DFT results

crystal, symmetry, case, functional, result
La12Y3Sc, "P4/mmm, #123", "neutral missing La atom (site 3 of 5), 32-atom simulation cell", vdW-DF-cx, density of states within about 0.4 eV of the Fermi level 1.517 states/eV per atom
MnFeB8, "P2/m, #10", -, r²SCAN, density of states within about 0.4 eV of the Fermi level 0.206 states/eV per atom; spin polarisation near the Fermi level -10.69 %; shear modulus (Hill average) 238.0 GPa; Young's modulus (Hill average) 557.6 GPa; largest spin moment on one atom 0.686 μB; energy of mixing from MnB4 and FeB4 in the Pnnm structure -3.058 meV/atom
Ti3SnC, Pm-3m, -, MGGAC, density of states within about 0.4 eV of the Fermi level 1.133 states/eV per atom
Ca4Pd3Zn, "Pmm2, #25", -, OFR2, density of states within about 0.4 eV of the Fermi level 0.451 states/eV per atom
Hf6InN, "R-3, #148", "neutral interstitial He, 32-atom simulation cell", GGA-PBEsol, density of states within about 0.4 eV of the Fermi level 0.784 states/eV per atom
Ru3Co4Rh, Pmm2, -, GGA-PBEsol, density of states within about 0.4 eV of the Fermi level 1.230 states/eV per atom; spin polarisation near the Fermi level -2.65 %; largest spin moment on one atom 1.495 μB; energy of mixing from Ru3Rh5 and Ru3Co5 in the Pmm2 structure 7.495 meV/atom
rutile tungsten(IV) oxide, -, -, r²SCAN+SOC, density of states within about 0.4 eV of the Fermi level 0.266 states/eV per atom
HfZrCGe, "P-6m2, #187", "neutral missing Ge atom (next to 6 Zr), 32-atom simulation cell", GGA-PBEsol, density of states within about 0.4 eV of the Fermi level 0.409 states/eV per atom